Calculated properties

## clean m-HfO2(001), surface Hf atom (bonded to 5 O, and to O of the adsorbate; 0.8 Å below the adsorbate-free surface's top heavy atom) beside intact adsorbed CO2, surface coverage 0.95 nm⁻²
r2SCAN on r2SCAN+rVV10 geometries results
remark: the surface is metastable, as it has a lower form
ground-state partial charge on Hf from Bader analysis: 2.64 e
Hf Bader charge (core-hole state, incl. hole charge): 2.77 e

## amorphous ternary oxide containing indium and gallium in a mole ratio of 2 to 1, O atom (bonded to 2 In and 1 Ga; 3.77 Å from the defect) at an O vacancy holding two H (charge +2; as one H on metal and a hydroxyl; the missing O was bonded to 2 In and 2 Ga; nearest metals Ga at 1.8 Å, Ga at 1.9 Å, In at 2.7 Å, In at 3.2 Å and Ga at 3.5 Å)
LAK on r2SCAN geometries results
remark: such values missed their lab check; a learned potential made the glass; includes a lasting rearrangement of the glass
C_Q (e²qQ/h) of ¹⁷O: 4.08 MHz

## exchange reaction MoH(O)2Cl(g) + SiH4(g) → MoH2(O)2(g) + SiH3Cl(g)
CCSD(T)//ωB97X-D3(BJ) results
remark: not checked against measurements; its basis overbinds saddles with such heavy atoms, so the barrier is probably too low
enthalpy of the singlet transition state relative to the separated reactants at 298 K: 83.2 kJ/mol

## aqueous cleavage of the Si-O bond of Si(C(CH3)3)(CH3)2-OSiH3 (a cluster model of a silylated oxide or low-k film) by HF with H3O⁺, extra explicit H2O: 3, etchant: 1 mol/L, preassociated, pathway: direct, no adduct
LC-ωPBE-D3(BJ)/SMD//B3LYP-D4 results
remark: this method missed its lab check
ΔG‡ at 25 °C (maximum rise in G from the reactants or any prior minimum): 108.6 kJ/mol
lg(k/s⁻¹) per bond from Eyring theory at 25 °C and c(preassociated etchant) = 1 mol/L: -6.2

## bare GaAs(110), N atom (bonded to 2 C, and to Ga of the surface) of intact adsorbed Sn(NMe2)4, coverage 0.74 per nm²
PBEsol ΔSCF on r2SCAN+rVV10 geometries results
remark: not checked against measurements; partly dissociated, with a bond stretched by over 18%
N 1s BE shift vs. N bonded to 2 C and Sn in Sn(NMe2)4(g): -0.39 eV

## ZnTe in F-43m, Cl on Te's site at the Zn core of the 30° Shockley partial, Burgers vector 1/6⟨112⟩, line along ⟨110⟩, glide plane (111), core structure: glide set, unreconstructed, one defect per 17.3 Å of line
HSE06 on r2SCAN geometries results
remark: the same calculation in r2SCAN missed its lab check in Si; includes the potential of a charged line, which depends on the cell
segregation energy from the bulk (charge state +1) to the dislocation core (charge state -1), Fermi level at mid-gap, sign chosen so that positive means attraction: 0.22 eV
binding energy to the dislocation in charge state +1 (positive = attractive): -0.11 eV
binding energy to the dislocation in charge state -1 (positive = attractive): 1.57 eV

## wurtzite GaN in P63mc, Mn on Ga's site next to Sn on Ga's site, charge +1, spin 2, about C1 symmetry, nucleus: Ga with 4 N at 1.94 to 1.95 Å, 3.18 Å from the atom with the most spin
DD-PBE0 on HSE06 geometries results
remark: the sign means little, as η is near 1
C_Q(⁶⁹Ga): -4.40 MHz

## the reaction CH3F* → CH3* + F* on Co/Si-terminated CoSi2(110)
harmonic transition-state theory on r2SCAN+rVV10//rev-vdW-DF2 results
remark: the same calculation in rev-vdW-DF2 missed its lab check on barriers
log10(k_f/s⁻¹) at 200 °C: 3.8
log10(k_f/s⁻¹) at 300 °C: 5.3
log10(k_f/s⁻¹) at 400 °C: 6.4
log10 k_b (s⁻¹ per site, unit coverages) at 300 °C: -11.3
log10 of the reactive sticking probability at 300 °C: -6.2